First-principles data

When cleavage through a sheet of Cl on N sites in the (100) plane of TiN (space group Fm-3m, No. 225) (2.79 Cl per nm² or 1 per 4 primitive cells of the plane, neutral cell, cut between atomic planes 2.12 Å apart, with Ti and N outermost on both sides) is calculated with PBEsol on rescaled r2SCAN geometries (remark: not checked against measurements), the change in the work of rigid separation from the pure host value, per chlorine atom is -1.40 eV, the maximum traction under rigid separation (estimated at the r2SCAN peak-traction opening) is 27.7 GPa and the relative change in peak traction compared with the pure crystal, estimated at the r2SCAN peak opening is -17.4 %.